- amorphous mixed oxide of indium, gallium and zinc in the atomic proportions 1:1:4, Zn atom (bonded to 4 O; 3.59 Å from the defect) at interstitial H (charge -1; as H on metal; nearest metals Zn at 1.7 Å, Zn at 1.8 Å, Zn at 2.4 Å, Zn at 2.6 Å and Zn at 2.6 Å): r²SCAN (remark: not checked against measurements; a learned potential made the glass; usually not the lowest form at this charge; without the cell's charged background, about 0.2 eV higher per unit of positive charge; with the core hole its sign may differ) initial-state chemical shift of the Zn 1s binding energy from its mean in the defect-free film -0.06 eV, change in the atom's initial-state Zn 1s binding energy on introducing the defect 0.02 eV
- amorphous-phase InGaZnO₄, O atom (bonded to 1 In, 1 Ga and 2 Zn; 3.57 Å from the defect) at interstitial H (charge -1; as H on metal; nearest metals Zn at 1.7 Å, Zn at 1.7 Å, Ga at 2.8 Å, Zn at 3.4 Å and Ga at 3.5 Å): HSE06 on r2SCAN geometries (remark: such values missed their lab check; a learned potential made the glass; usually not the lowest form at this charge; includes a lasting rearrangement of the glass) electric quadrupole coupling constant C_Q of the O-17 nucleus 3.02 MHz
- Mg-substituted polar orthorhombic ZrO₂ with Mg on 3.12% of cation sites and 1.56% of the O sites vacant to compensate it, (111) film with εxx = εyy = 0% in the film plane, one quasirandom Zr₃₁MgO₆₃ supercell, monodomain, index 1 for the long axis, index 3 for the polarization direction relative to fluorite: GGA-PBEsol (remark: not checked against measurements) elastic constant C44 76 GPa, elastic constant C55 75 GPa, elastic constant C66 109 GPa
- gas-phase DEA pathway of SnCl₃(O₂CH) with SnCl₃⁻ as the ionic fragment and O₂CH as the neutral fragment: r2SCAN-D4//ωB97X-D3(BJ) (remark: not checked against measurements) Eth (thermochemical, 0 K) -0.70 eV